Computed values

formula; theory; a-axis length [Å]; unit-cell parameter c [Å]; mass per unit volume [g/cm³]; ⟨dNN⟩ [Å]; average spacing between neighboring layers [Å]
1T-SnSSe; PBE+D3(BJ); 3.749; 5.896; 5.316; 2.640; 5.896